the gas-phase dissociative ionization e⁻ + AsHPh → AsPh + H⁺ + 2 e⁻ was studied in PBE0-D3(BJ)//ωB97X-D3(BJ) (remark: not checked against measurements), where its Eth (thermochemical, 0 K) equals 16.47 eV.

the gas-phase ion-pair formation e⁻ + Ni(vtms)(CO)2 → Ni(CO)2⁻ + SiMe3(vinyl)⁺ + e⁻ (vtms: vinyltrimethylsilane) was studied in B2GP-PLYP-D3(BJ)//ωB97X-D3(BJ) (remark: not checked against measurements; the double hybrid and the other functionals disagree; spin-contaminated), where its Eth (thermochemical, 0 K) equals 12.20 eV.

Within PBE0-D3(BJ)//ωB97X-D3(BJ), the gas-phase dissociative electron attachment e⁻ + MoO2FCl → MoO2Cl + F⁻ (remark: not checked against measurements) is found to have an Eth (thermochemical, 0 K) of 2.25 eV.

Within PBE0-D3(BJ)//ωB97X-D3(BJ), the gas-phase dissociative ionization e⁻ + InCl(NEtMe) → In(NEtMe) + Cl⁺ + 2 e⁻ (remark: not checked against measurements) is found to have an Eth (thermochemical, 0 K) of 15.50 eV.

Within B2GP-PLYP-D3(BJ)//ωB97X-D3(BJ), the gas-phase dissociative ionization e⁻ + Al(NMe2)2 → Al(NMe2) + NMe2⁺ + 2 e⁻ (remark: not checked against measurements; a ground state's spin is unsure; the ion is taken intact, though it has a lower isomer) is found to have an Eth (thermochemical, 0 K) of 10.82 eV.

Within B2GP-PLYP-D3(BJ)//ωB97X-D3(BJ), the gas-phase electron-impact dissociative ionization Pt(OH) + e⁻ → Pt⁺ + OH + 2e⁻ (remark: not checked against measurements) is found to have an Eth (thermochemical, 0 K) of 11.91 eV.

Within r2SCAN-D4//ωB97X-D3(BJ), the gas-phase ion-pair dissociation e⁻ + NbOBr3 → NbOBr2⁺ + Br⁻ + e⁻ (remark: not checked against measurements) is found to have an Eth (thermochemical, 0 K) of 8.98 eV.

Within B2GP-PLYP-D3(BJ)//ωB97X-D3(BJ), the gas-phase dissociative electron attachment e⁻ + SnCl(NH2) → Sn(NH2)⁻ + Cl (remark: not checked against measurements) is found to have an Eth (thermochemical, 0 K) of 3.57 eV.